First-principles data

DFT (PBEsol) run on Sc2Y2Al3N7 in Cm finished: mean distance between the yttrium site and the 6 closest atoms = 2.323 Å
DFT (PBE) run on GaYO3 in C2/m, No. 12 finished: mean distance between the yttrium site and the 6 closest atoms = 2.282 Å
DFT (PBEsol) run on InCu2YO4 in C2/m, No. 12 finished: mean distance between the yttrium site and the 6 closest atoms = 2.261 Å
DFT (PBE) run on Sc4YAlN6 in C2 finished: mean distance between the yttrium site and the 6 closest atoms = 2.331 Å
PBE+D3(BJ) run on CuYCl4 in P2/m finished: mean distance between the yttrium site and the 6 closest atoms = 2.637 Å
DFT (PBEsol) run on AlGaY2O6 in Cm, No. 8 finished: mean distance between the yttrium site and the 6 closest atoms = 2.263 Å
DFT (PBEsol) run on Y2SiGeO7 in Cm finished: mean distance between the yttrium site and the 6 closest atoms = 2.260 Å
PBE+D3(BJ) run on AgH4YO4 in P2/m, No. 10 finished: mean distance between the yttrium site and the 6 closest atoms = 2.269 Å